First-principles data

We ran ωB97M-V//r2SCAN+rVV10 on the etch step (*O)SiF3 + HF(g) + HF(g) → *OH + HF(g) + SiF4(g) (HF breaking the last Si-O back bond, with a second HF as the proton's relay; once the site has reacted with 1 HF) on hydroxylated α-quartz SiO2(0001) with 9.7 geminal silanols per nm² (1.44 nm² cell) (remark: not checked against measurements) and found that its co-adsorption energy of both molecules before reaction (negative if bound) is -0.97 eV.